First-principles data

ZnMnAsO (P4/nmm), neutral O interstitial, 32-atom cell by MS-B86bl -> density of states N(E) averaged over approximately EF ± 0.4 eV 0.319 states/eV per atom, electron spin polarization in an energy window around EF 10.05 %, largest on-site spin moment 4.324 μB
CaMg8 (I4/mmm), Cd substituting for Mg (next to 1 Ca and 11 Mg), 1 in 24 by HSE06 hybrid DFT -> density of states N(E) averaged over approximately EF ± 0.4 eV 0.413 states/eV per atom
Au3Ag7Ga (P3, trigonal), Cd at the Ag position (next to 7 Ag, 2 Au and 2 Ga), substitution level 1/21 by r2SCAN meta-GGA -> density of states N(E) averaged over approximately EF ± 0.4 eV 0.284 states/eV per atom
V3MoO6 (R3, rhombohedral), Cl at the O position (site 2 of 2), substitution level 1/24 by GGA-PBEsol (remark: doubtful: it relaxed to a cell whose proportions differ from the given one's by over 8%) -> density of states N(E) averaged over approximately EF ± 0.4 eV 0.483 states/eV per atom, electron spin polarization in an energy window around EF 16.80 %, total magnetic moment per cell 9.267 μB, largest on-site spin moment 1.117 μB
Zr2Nb5C3 (R-3m, rhombohedral), neutral missing Nb atom (site 2 of 3), 40 atoms/cell by GGA-PBEsol -> density of states N(E) averaged over approximately EF ± 0.4 eV 0.745 states/eV per atom
Pt6Ni5Al (C2/m, monoclinic) by DFT-LDA -> density of states N(E) averaged over approximately EF ± 0.4 eV 1.423 states/eV per atom, electron spin polarization in an energy window around EF -29.67 %, largest on-site spin moment 0.569 μB
bct In, substitutional vanadium, substitution level 1/32 by HSE06 hybrid DFT -> density of states N(E) averaged over approximately EF ± 0.4 eV 0.406 states/eV per atom, electron spin polarization in an energy window around EF 3.76 %, total magnetic moment per cell 3.468 μB, largest on-site spin moment 3.263 μB
MgIrCu2 (P4/mmm, tetragonal) by GGA-PBEsol -> density of states N(E) averaged over approximately EF ± 0.4 eV 0.491 states/eV per atom
TaFeRhZn (F-43m, cubic), W at the Ta position, substitution level 1/8 by OFR2 -> density of states N(E) averaged over approximately EF ± 0.4 eV 0.460 states/eV per atom
Ra2ScPtO6 (Fm-3m), Ni substituting for Pt, 1 in 4 by GGA-PBEsol (remark: doubtful: the cells may be in different spin or electronic states, so their differences needn't come from the stated change) -> density of states N(E) averaged over approximately EF ± 0.4 eV 0.559 states/eV per atom
Zr5Sb3 (P63/mcm, hexagonal), neutral missing Zr atom (5-fold site), 32 atoms/cell by GGA-PBEsol -> density of states N(E) averaged over approximately EF ± 0.4 eV 0.746 states/eV per atom
Nb2W2Se7Te (P1, triclinic), As at the Se position (site 3 of 7), substitution level 1/14 by vdW-DF-cx -> density of states N(E) averaged over approximately EF ± 0.4 eV 0.533 states/eV per atom
HfMo3 (Immm, orthorhombic) by r2SCAN meta-GGA -> density of states N(E) averaged over approximately EF ± 0.4 eV 0.637 states/eV per atom, Voigt–Reuss–Hill shear modulus 83.65 GPa, modulus of elasticity (Hill average) 222.1 GPa, Voigt-Reuss-Hill Poisson ratio ν_VRH 0.327, polycrystalline longitudinal elastic wave velocity vl 5.311 km s⁻¹, polycrystalline shear wave velocity 2.691 km s⁻¹
RuZn4 (I4/m, tetragonal) by HSE06 hybrid DFT -> density of states N(E) averaged over approximately EF ± 0.4 eV 0.222 states/eV per atom
W3VS5Se3 (Pm, monoclinic), neutral antisite W on the Se sublattice (site 3 of 3), 24 atoms/cell by optPBE-vdW -> density of states N(E) averaged over approximately EF ± 0.4 eV 0.094 states/eV per atom
Sr2Au4ZnGe3 (P-4m2, tetragonal), neutral interstitial C, 30 atoms/cell by r²SCAN+D3(BJ)-ATM -> density of states N(E) averaged over approximately EF ± 0.4 eV 0.368 states/eV per atom